Simulation summary

1T-TiTe2 (space group P-3m1, No. 164)
functional: r2SCAN+D3(BJ)+SOC
density of states within about 0.2 eV of the Fermi energy: 0.435 states/eV per atom

rock-salt CdS (space group Fm-3m), +3.6% biaxial strain in the (111) plane, other dimensions held
functional: DFT-LDA
theoretical energy band gap: 0.00 eV
experiment: unstrained CdS (wurtzite, P63mc): band gap = 2.41 eV (300 K)

InBiS2 (space group R-3m, No. 166)
functional: GGA-PBEsol
atomic volume: 25.1 Å³ per atom

Sm2MnIr2 (space group C2/m, No. 12)
functional: PET-OMat-S (machine-learned potential)
atomic volume: 21.1 Å³ per atom